1. substitutional Cl on Ni sites at the Σ3 (112)[1-10] STGB in CsCl-structured NiAl, with 4.98 solute atoms per square nanometre: r2SCAN meta-GGA minimum Cl-Ni distance 2.33 angstrom, minimum Cl-Al distance 2.37 angstrom, Bader charge of the Cl solute -1.17 e, solute-induced expansion normal to the boundary (relative to the clean boundary) 0.41 angstrom